Calculated properties

| compound | space group | method | ε1 at 633 nm | absorptive part ε2 of the complex permittivity for 633 nm light |
|---|---|---|---|---|
| cubic La6In2CO | #225 | r²SCAN | -4.1 | 19 |
| orthorhombic Pd8Zn2Se (palladium zinc selenide) | #71 | r²SCAN | -4.2 | 22 |
| Th3CmO8 | R-3m | r²SCAN | 4.5 | 1.2 |
| trigonal ThPa2O6 (thorium protactinium oxide) | #164 | r²SCAN | 1.3 | 1.7 |